{"compound": "CdMgS₂", "space_group": "P3m1", "method": "PET-OMAD-S (machine-learned potential)", "Hill shear modulus [GPa]": 16.31, "Young's modulus E in the Hill approximation [GPa]": 44.69, "second-order elastic constant C11 [GPa]": 80.18, "second-order elastic constant C12 [GPa]": 49.67, "second-order elastic constant C13 [GPa]": 42.53, "second-order elastic constant C33 [GPa]": 86.58}
{"compound": "LaN", "space_group": "P63mc", "system": "on the lattice of AcN", "method": "r2SCAN meta-GGA", "Hill shear modulus [GPa]": 24.37, "Young's modulus E in the Hill approximation [GPa]": 63.55, "second-order elastic constant C11 [GPa]": 84.57, "second-order elastic constant C12 [GPa]": 44.99, "second-order elastic constant C13 [GPa]": 42.23}
{"compound": "La₂KRbS₄", "space_group": "C2/m", "method": "PET-OMat-S+D3(BJ) (machine-learned potential)", "Hill shear modulus [GPa]": 23.25, "Young's modulus E in the Hill approximation [GPa]": 58.34, "VRH Poisson's ratio": 0.255, "longitudinal sound velocity vl (polycrystalline) [km s⁻¹]": 4.322, "speed of sound (shear waves, polycrystal) [km s⁻¹]": 2.479, "elastic-constant Debye temperature TD [K]": 266.5}
{"compound": "SiGe₇", "space_group": "P4̄3m", "method": "GFN1-xTB (tight binding)", "Hill shear modulus [GPa]": 33.89, "Young's modulus E in the Hill approximation [GPa]": 87.61, "second-order elastic constant C11 [GPa]": 104.4, "second-order elastic constant C12 [GPa]": 53.37, "second-order elastic constant C44 [GPa]": 40.97, "VRH Poisson's ratio": 0.293}